formula & case & functional & remark & log₁₀ of the rate of crossing the barrier from the gas, per free site, in s⁻¹, at p = 1 Torr and T = 700 °C & log₁₀ of the rate of crossing the barrier from the gas, per free site, in s⁻¹, at p = 1 Torr and T = 900 °C & log₁₀ of the rate of crossing the barrier from the gas, per free site, in s⁻¹, at p = 1 Torr and T = 1100 °C \\
\hline
H-covered diamond(110) & reaction CH3(g) + H* → CH4(g) (abstraction by a radical) at a surface C atom, 1.07 nm² cell & transition-state theory on HSE06-D3(BJ)//r²SCAN+rVV10 & r2SCAN+rVV10 missed its lab check on barriers & 2.5 & 2.8 & 3.1 \\